First-principles data

| Formula | Space group | Case | Method | Result |
|---|---|---|---|---|
| WZrS₂Te₂ | P6̄m2, No. 187 | biaxially strained by +1% in the (0001) plane | DFT (r2SCAN) | density of states within about 0.2 eV of the Fermi level 0.470 states/eV per atom |
| GaBAsSb | Pmm2 | - | PET-MAD-S 1.6 (machine-learned potential) | formation energy 0.1 eV/atom |